At the GGA-PBEsol level, a (11-20)-oriented surface of hexagonal perovskite CsMgCl3 (14.9 Å thin film) shows an electron affinity of 1.74 eV.
According to GGA-PBEsol, the (10-10) surface of ZnTe (P63mc) (12.4 Å film) has an electron affinity of 3.94 eV. Measurements on ZnTe (cubic, F-43m) find an electron affinity of 3.53 eV (298 K).
According to PBE+D3(BJ)+U, the (110) surface of ZnO (F-43m) (6.5 Å film) has an electron affinity of 4.52 eV. When ZnO (P63mc) is measured, the electron affinity is 4.5 eV.
At the PBE+D3(BJ) level, a freestanding sheet of monoclinic S2 Se4 Sn3 (C2/m) (number of layers: 2) shows an electron affinity of 5.23 eV.